Simulation summary

| Formula | Symmetry | System | Theory | Remark | Result | expt. |
|---|---|---|---|---|---|---|
| Mg4GeSe3S2 | Cm | - | PBEsol | - | calculated VBM–CBM gap 1.08 eV | - |
| triclinic ordered Al0.75Ga0.25Se2 | P1 | - | r²SCAN+D3(BJ) | - | effective mass of electrons 0.33 m_e | - |
| hexagonal BiCuSn | P63mc | at a pressure of 1 GPa | WC | - | cell volume per atom 23.6 Å3/atom | - |
| trigonal Co2Ge2Si | P-3m1 | constrained to the Co2GaGe2 lattice | SevenNet-l3i5 (machine-learned potential) | - | minimum optical phonon frequency ω_min at the Γ point (imaginary modes negative) 52.13 cm-1 | - |
| tetragonal CuInO3SSr2 | P4/nmm | (001) biaxial strain, ε = +0.8% | r2SCAN | - | minimum optical phonon frequency ω_min at the Γ point (imaginary modes negative) -49.49 cm-1 | - |
| monoclinic AlInO6Sc2 | P21/c | - | HSE06 | - | average distance from Al to its 6 nearest neighbors 1.920 Å; average distance from In to its 6 nearest neighbors 2.148 Å | - |
| 2Ha-Se2Ta | - | +1.6% axial strain in the [1-100] direction | HSE06+D3(BJ) | - | calculated VBM–CBM gap 0.00 eV | unstrained Se2Ta (2H, P63/mmc): band gap 0 eV (a metal, no gap) |
| tetragonal ordered AlP0.75As0.25 | I-42m | +2.4% strain along [001], no Poisson relaxation | GFN1-xTB (tight binding) | - | elastic strain energy 3.792 meV per atom; uniaxial stress (+ tensile, − compressive) 2.324 GPa | - |
| hexagonal B6TaTi2 | P6/mmm | - | MACE-MPA-0 (machine-learned potential) | - | cell volume per atom 8.8 Å3/atom | - |
| tetragonal AlCuHg2S4 | I-4 | - | PBEsol | without LO-TO splitting | highest optical phonon frequency at Γ 427 cm-1 | - |
| orthorhombic In2N3Sc | Imm2 | - | LDA | - | calculated minimum direct energy gap 1.162 eV | - |
| ZnRh2Ga | Fm-3m | - | r2SCAN | without LO-TO splitting | highest optical phonon frequency at Γ 219 cm-1 | - |